First-principles data

DFT (PBE) predicts that AlCuNiMo [Pmmm, orthorhombic] has a formation energy of -0.05 eV per atom. PET-OMAD-S (machine-learned potential) gives NaLiAs2Se4 [Cm] (1 + 1 superlattice) a formation energy of -0.51 eV per atom. PET-OMAD-S (machine-learned potential) gives Pd$_2$AsPBr$_2$ [P2$_1$, monoclinic] (remark: doubtful: it relaxed to a cell whose proportions differ from the given one's by over 8%) a formation energy of -0.22 eV per atom. WC gives In4P2SbAs [P-4m2] (2 + 2 superlattice) (remark: doubtful: it includes the strain energy of another functional's geometry) a formation energy of -0.15 eV per atom. MACE-MPA-0 (machine-learned potential) gives Y$_2$LuLaO$_6$ [P3m1, trigonal] (2 + 2 superlattice) a formation energy of -3.63 eV per atom. optB88-vdW predicts that Ti$_2$LaKO$_6$ [Pmm2, orthorhombic] has a formation energy of -3.57 eV per atom. DFT (PBEsol) predicts that SnCoCu$_2$ [Cmcm, orthorhombic] (remark: doubtful: it includes the strain energy of another functional's geometry) has a formation energy of 0.04 eV per atom. DFT (r2SCAN) predicts that Li4Ag2BiSb [P-4m2] (3 + 3 superlattice) has a formation energy of -0.46 eV per atom. LAK gives HgPtMgSi [P6$_3$mc, hexagonal] (remark: doubtful: it includes the strain energy of another functional's geometry) a formation energy of -0.14 eV per atom. DFT (PBE) predicts that NiMnIn$_2$ [P4/mmm, tetragonal] has a formation energy of 0.05 eV per atom. DFT (PBE) predicts that NbZrCN [Pmm2, orthorhombic] (4 + 4 superlattice) has a formation energy of -1.08 eV per atom. DFT (PBEsol) predicts that InTlK$_2$O$_2$Se$_2$ [Pmm2, orthorhombic] (2 + 2 superlattice) has a formation energy of -0.89 eV per atom. DFT (PBE) gives WMoNb$_2$S$_2$Se$_6$ [Pmm2, orthorhombic] (1 + 1 superlattice) (remark: doubtful: it includes the strain energy of another functional's geometry) a formation energy of -0.79 eV per atom. rev-vdW-DF2 predicts that a two-dimensional (2D) nanosheet of WSeTe has a formation energy of -0.19 eV per atom. DFT (PBEsol) gives Cu$_2$Ni$_2$PtCo [P3m1, trigonal] (1 + 1 superlattice) a formation energy of 0.06 eV per atom. DFT (PBE) gives Bi$_2$Na$_2$S$_3$Se [Imm2, orthorhombic] a formation energy of -0.71 eV per atom.